Calculated properties

gaseous PCl2(NHMe), name: dichloro(methylamino)phosphine; PBE0-D3(BJ)//ωB97X-D3(BJ) (remark: not checked against measurements); ionization energy without geometry relaxation 9.69 eV; adiabatic ionisation energy 8.65 eV; adiabatic electron affinity (anion is a weakly bound complex of fragments) 1.05 eV; E(neutral) − E(anion) at the optimised anion geometry (weakly bound fragments) 3.57 eV
gaseous Au(CO), name: carbonylgold; r²SCAN-D4//ωB97X-D3(BJ) (remark: not checked against measurements); ionization energy without geometry relaxation 8.36 eV; adiabatic ionisation energy 7.90 eV; VEA 1.45 eV; electron affinity E(optimized neutral) − E(optimized anion) 1.50 eV; vertical detachment energy of the anion 2.38 eV
gaseous RhCp(C4H6), name: (butadiene)(cyclopentadienyl)rhodium; ωB97M-V//ωB97X-D3(BJ) (remark: not checked against measurements); ionization energy without geometry relaxation 7.27 eV; adiabatic ionisation energy 6.78 eV
gaseous RuCpEt(CO), name: carbonyl(cyclopentadienyl)(ethyl)ruthenium; B2GP-PLYP-D3(BJ)//ωB97X-D3(BJ) (remark: not checked against measurements); ionization energy without geometry relaxation 7.69 eV; adiabatic ionisation energy 7.17 eV; adiabatic electron affinity EA_ad (anion undergoes rearrangement) 0.68 eV; vertical electron detachment energy of the rearranged anion 1.80 eV